Calculated properties

compound  space group  system  theory  remark  ¹¹⁵In isotropic hyperfine constant [MHz]  ¹¹⁵In anisotropic HF coupling A_aniso (A∥ = A_iso + 2A_aniso) [MHz]
bixbyite diindium trioxide  -  Mo_In-Ga_In associate, charge +1, spin 1, on the In site with 6 O at a mean 2.18 Å and the In site with 6 O at a mean 2.19 Å, about C1 symmetry, nucleus: In with 6 O at 2.13 to 2.27 Å, 3.33 Å from the atom with the most spin  PBEsol on HSE06 geometries  not a gapped ground state in this method; the isotropic part lacks core polarization  99.8  0.91
ZB indium monophosphide  -  Hᵢ-B_In associate, charge 0, spin 1/2, about C3v symmetry, nucleus: In with 4 P at 2.54 to 2.55 Å, 2.54 Å from the atom with the most spin, mean of 3 alike  PBEsol on HSE06 geometries  this charge is never the stable one; the isotropic part lacks core polarization  -55.3  -0.93
rutile tin(IV) oxide  -  In_Sn-In_Sn associate, charge -1, spin 1/2, about Cs symmetry, nucleus: In with 6 O at 2.06 to 2.21 Å, part of the defect, 2.21 Å from the atom with the most spin  r²SCAN on HSE06 geometries  the isotropic part lacks core polarization  -64.4  -1.54
wurtzite gallium mononitride  P6₃mc  V_Ga-In_Ga associate, charge -1, spin 1, about Cs symmetry, nucleus: In with 4 N at 2.04 to 2.19 Å, part of the defect, 4.57 Å from the atom with the most spin  PBEsol on HSE06 geometries  the isotropic part lacks core polarization  -25.7  2.23
indium gallium zinc oxide  P2/m  point defect W_Ga, Ga and Zn ordered in rows, charge +1, spin 1, about Cs symmetry, nucleus: In with 6 O at 2.14 to 2.23 Å, 3.69 Å from the atom with the most spin, mean of 2 alike  r²SCAN on HSE06 geometries  the isotropic part lacks core polarization  116  1.97